Computed values

| crystal | symmetry | system | method | remark | result |
|---|---|---|---|---|---|
| orthorhombic tantalum(V) nitride | Cmcm, #63 | point defect Ru_Ta, on the 8f site with 6 N neighbours at a mean 2.09 Å | DD-RSH-CAM | - | photoluminescence linewidth at 300 K for recombination of a valence-band hole with the defect in charge state -1 0.45 eV |
| orthorhombic ordered Hf0.5Zr0.5O2 | Cmmm, #65 | point defect Cr_i | DD-RSH-CAM | a lower state may be missing; this method missed its lab check on levels | photoluminescence linewidth at 300 K for recombination of a valence-band hole with the defect in charge state +2 0.84 eV |
| B-niobium pentoxide | - | point defect Ca_Nb | HSE06 | a charge may not be stable | spectral width of the emission at T = 300 K (e⁻ capture, initial q = -2) 0.86 eV |
| 2H-tungsten diselenide | - | point defect Ru_i | DD-RSH-CAM | a lower state may be missing; this method missed its lab check on levels | spectral width of the emission at T = 300 K (e⁻ capture, initial q = +1) 0.19 eV |
| zinc-blende GaAs | F-43m | W on Ga's site | DD-RSH-CAM | - | photoluminescence linewidth at 300 K for recombination of a valence-band hole with the defect in charge state 0 0.26 eV |
| rhombohedral aluminum fluoride | - | point defect Zn_i | DD-RSH-CAM | a lower state may be missing; this method missed its lab check on levels | photoluminescence linewidth at 300 K for recombination of a valence-band hole with the defect in charge state +1 0.95 eV |
| gallium nitride | - | point defect Ar_i | DD-RSH-CAM | the carriers may be the host's own; a lower state may be missing; this method missed its lab check on levels | photoluminescence linewidth at 300 K for recombination of a valence-band hole with the defect in charge state 0 0.61 eV |
| YAG (YAG) | Ia-3d, #230 | point defect Ru_Al, on the 16a site with 6 O neighbours at a mean 1.92 Å | HSE06 | - | spectral width of the emission at T = 300 K (e⁻ capture, initial q = +1) 0.67 eV |
| monoclinic ordered Sc0.125Al0.875N | Cm, #8 | point defect Zr_Sc, an ordered alloy | HSE06 | this method missed its lab check on levels | photoluminescence linewidth at 300 K for recombination of a valence-band hole with the defect in charge state 0 0.62 eV |
| cubic strontium titanate | Pm-3m, #221 | point defect Fe_Sr | DD-RSH-CAM | this method missed its lab check on levels | photoluminescence linewidth at 300 K for recombination of a valence-band hole with the defect in charge state 0 0.75 eV |
| 4H-SiC | P63mc | O on C's site, on the 2b site with 4 Si neighbours at a mean 1.88 Å | HSE06 | - | photoluminescence linewidth at 300 K for recombination of a valence-band hole with the defect in charge state +1 0.48 eV |
| zinc-blende cadmium sulfide | - | point defect Ti_i | DD-RSH-CAM | a lower state may be missing; this method missed its lab check on levels | spectral width of the emission at T = 300 K (e⁻ capture, initial q = +3) 0.46 eV |
| 2H-tungsten disulfide | - | point defect Si_S | DD-RSH-CAM | may be too deep | photoluminescence linewidth at 300 K for recombination of a valence-band hole with the defect in charge state -2 0.21 eV |
| magnesium oxide | - | point defect Ce_Mg | DD-RSH-CAM | not checked against measurements | photoluminescence linewidth at 300 K for recombination of a valence-band hole with the defect in charge state +1 0.82 eV |
| ordered inverse spinel zinc orthostannate | P4122, #91 | point defect Bi_Sn | HSE06 | a charge may not be stable; this method missed its lab check on levels | photoluminescence linewidth at 300 K for recombination of a valence-band hole with the defect in charge state 0 0.68 eV |
| cubic boron arsenide | F-43m, #216 | point defect H_As | HSE06 | - | photoluminescence linewidth at 300 K for recombination of a valence-band hole with the defect in charge state -1 0.21 eV |
| alpha-Si3N4 | P31c | interstitial As | HSE06 | a lower state may be missing; this method missed its lab check on levels | photoluminescence linewidth at 300 K for recombination of a valence-band hole with the defect in charge state -1 0.70 eV |
| zinc-blende aluminum phosphide | F-43m, #216 | point defect Zr_Al | DD-RSH-CAM | this method missed its lab check on levels | photoluminescence linewidth at 300 K for recombination of a valence-band hole with the defect in charge state 0 0.23 eV |
| cristobalite-like germanium diselenide | I-42d, #122 | point defect F_Se | HSE06 | a charge may not be stable; this method missed its lab check on levels | spectral width of the emission at T = 300 K (e⁻ capture, initial q = 0) 0.44 eV |
| CuAu-ordered Ga0.5Al0.5As | - | point defect Ta_i, an ordered alloy | HSE06 | a lower state may be missing; this method missed its lab check on levels | spectral width of the emission at T = 300 K (e⁻ capture, initial q = +2) 0.23 eV |
| monoclinic zirconia | P21/c, #14 | point defect W_Zr | DD-RSH-CAM | - | photoluminescence linewidth at 300 K for recombination of a valence-band hole with the defect in charge state +1 0.69 eV |
| wurtzite AlN | P63mc | Si on N's site | DD-RSH-CAM | this method missed its lab check on levels | spectral width of the emission at T = 300 K (e⁻ capture, initial q = 0) 0.59 eV |
| rhombohedral molybdenum disulfide | - | point defect C_S, on the 3a site with 3 Mo neighbours at a mean 2.40 Å | DD-RSH-CAM | - | spectral width of the emission at T = 300 K (e⁻ capture, initial q = 0) 0.26 eV |
| cubic Sc2O3 | Ia-3 | interstitial Li | HSE06 | a lower state may be missing; the carriers may be the host's own; this method missed its lab check on levels | photoluminescence linewidth at 300 K for recombination of a valence-band hole with the defect in charge state 0 0.70 eV |